DFT results

| Formula | Theory | Remark | ⟨Z*⟩ of As [e] | ⟨Z*⟩ of Si [e] | ⟨Z*⟩ of Te [e] |
|---|---|---|---|---|---|
| a-SiAsTe (atomic ratio Si:As:Te = 33:9:58) | r²SCAN+rVV10 | a learned potential made the glass | -0.06 | 1.59 | -0.87 |